DFT results

With DFT (r2SCAN), we obtain for orthorhombic TiSi₂C₃ [#25] (remark: doubtful) an effective mass of electrons of 0.53 m_e.
With HISS+SOC, we obtain for tetragonal silver titanium telluride Ag₄TiTe₄ [#121] an effective mass of electrons of 0.84 m_e.
With PBEsol+D3(BJ), we obtain for tetragonal lead mercury zinc telluride PbHg₂ZnTe₄ [#115] an effective mass of electrons of 0.17 m_e.
With LDA+U, we obtain for monoclinic ordered Ca₂Mg₀.₅Zn₀.₅PAs [#8] an effective mass of electrons of 0.33 m_e.
Calculations on CsK3S2 [P-4m2] with DFT (r2SCAN) yield an effective mass of electrons of 0.37 m_e.
With DFT-PBEsol, we obtain for GaAl2NP2 [Cm] an effective mass of electrons of 0.36 m_e.
Calculations on monoclinic Na₂Ga₂O₂SSe [#6] with DFT-PBEsol yield an effective mass of electrons of 0.25 m_e.
Calculations on rhombohedral ordered KRbSe₀.₅Te₀.₅ [#160] with DFT-PBEsol yield an effective mass of electrons of 0.30 m_e.
With BEEF-vdW, we obtain for triclinic AsS₅F [#1] (remark: doubtful: it relaxed to a cell whose proportions differ from the given one's by over 8%) an effective mass of electrons of 0.95 m_e.
Calculations on hexagonal cesium potassium palladium germanide CsKPdGe₂ [#187] with TM yield an effective mass of electrons of 0.31 m_e.
With PBEsol+D3(BJ), we obtain for rhombohedral strontium lead fluoride SrPbF₆ [#148] an effective mass of electrons of 0.66 m_e.
Calculations on GaNbO4 [Pnc2] with optPBE-vdW (remark: doubtful) yield an effective mass of electrons of 1.39 m_e.